Calculated properties

Al-terminated θ-CuAl2(110) / 7 atomic planes of N-terminated rock-salt TiN(111) / Al-terminated θ-CuAl2(110) junction, stack listed bottom to top, 7:19:7 surface unit cells, maximum strain 1.8%, twist between close-packed rows of successive crystals 10° then 10° | r2SCAN (remark: an idealized interface; a layer is distorted or partly rebuilt; a lower structure may exist) | net Bader charge per area of the lower CuAl2: 12.9 e/nm² | net Bader charge per area of the TiN: -25.9 e/nm² | net Bader charge per area of the upper CuAl2: 12.9 e/nm²
Al-terminated θ-CuAl2(110) / C54 TiSi2(001) junction, listed from the bottom up, strained by up to 1.4%, each crystal's close-packed rows turned from the last one's by 1°, with a the shortest axis and c the longest | r2SCAN (remark: an idealized interface; a lower structure may exist) | net Bader charge per area of the lower CuAl2: 0.7 e/nm² | net Bader charge per area of the upper TiSi2: -0.7 e/nm²